{"formula": "(100) face of silicon, 2×1 reconstructed and covered with one hydrogen per dimer atom, after gaining 1.7 HF units per square nanometer", "case": "recoil ejection of H from the surface, outward normal impulse on an outermost hydrogen atom bound to 1 surface silicon atom, 1.18 nm² simulation cell at 0 K", "xc": "DFT-r2SCAN", "H–Si bond length to the surface before the recoil [angstrom]": 1.49, "net atomic charge from Bader analysis of the H atom about to be kicked [e]": -0.59}